PBEsol on HSE06 geometries gives the Ge_Al-S_N complex in AlN (aluminum nitride) (charge +1, spin 1/2, about Cs symmetry, nucleus: Al with 4 N at 1.88 to 1.92 Å, 2.67 Å from the atom with the most spin, mean of 2 alike) (remark: this charge is never the stable one; the isotropic part lacks core polarization) an isotropic ²⁷Al hyperfine coupling a of -6.08 MHz and an axial ²⁷Al hyperfine coupling b (A∥ = a + 2b) of 2.88 MHz.